When a surface O atom (bonded to H and 2 Al, and to Zr of the adsorbate; donating an H bond to O; 1.3 Å below the adsorbate-free surface's top heavy atom) beside intact adsorbed ZrCl4 on a-Al2O3 (7.2 OH/nm²) (coverage 0.90 per nm²) is calculated with r²SCAN on r²SCAN+rVV10 geometries (remark: one small patch, and a learned potential made the glass; the surface is metastable, as it has a lower form; a bond of the surface opens), the Bader charge of O (ground state) is -1.53 e and the Bader charge of O (with the core hole, counting its charge) is -0.98 e.
We ran r2SCAN meta-GGA on a defect pair of Sn incorporated on the In sublattice and a Zn-on-Ga antisite defect in indium gallium zinc oxide [P2/m, monoclinic] (Ga and Zn ordered in rows, charge 0, on the In site with 6 O at 2.17 to 2.23 Å) and found that its Bader charge of O (one atom 1.0 Å from the defect's centre) is -1.29 e, its Bader charge of Zn (one atom 1.8 Å from the defect's centre) is 1.33 e, its Bader charge of O (one atom 2.2 Å from the defect's centre) is -1.29 e, its Bader charge of O (mean over 2 atoms 2.5 Å from the defect's centre) is -1.29 e, its Bader charge of O (mean over 2 atoms 3.0 Å from the defect's centre) is -1.29 e and its Bader charge of O (mean over 2 atoms 3.1 Å from the defect's centre) is -1.29 e.
We ran r²SCAN on r²SCAN+rVV10 geometries on a surface O atom (bonded to O and 3 Zr; 2.7 Å below the adsorbate-free surface's top heavy atom) beside reacted XeF2 (split into Xe (with no bond to the surface) and 2 × F (on Zr)) on hydroxylated monoclinic ZrO2(-111), with 4.5 bridging OH per nm² (coverage 0.75 per nm²) (remark: other products may be lower) and found that its Bader charge of O (ground state) is -0.76 e and its Bader charge of O (with the core hole, counting its charge) is -0.46 e.
We ran r2SCAN meta-GGA on a native O interstitial in hexagonal lanthanum(III) oxide (charge -2) and found that its Bader charge of O (one atom 0.0 Å from the defect's centre) is -1.34 e, its Bader charge of La (mean over 6 atoms 2.6 Å from the defect's centre) is 2.08 e, its Bader charge of O (mean over 6 atoms 2.6 Å from the defect's centre) is -1.35 e, its Bader charge of O (mean over 2 atoms 3.1 Å from the defect's centre) is -1.44 e, its Bader charge of O (mean over 2 atoms 4.6 Å from the defect's centre) is -1.38 e and its Bader charge of La (mean over 6 atoms 4.9 Å from the defect's centre) is 2.06 e.